Computed values

Compound & Symmetry & System & Functional & DOS within ~0.4 eV of E$_F$ [states/eV per atom] \\
\hline
Hf2NbTi2C5 & R-3m & Ag substituting for Ti, 1 in 8 & HSEsol & 0.234 \\
LaCuZnGa2 & I-4m2 & - & hybrid DFT (HSE06) & 0.333 \\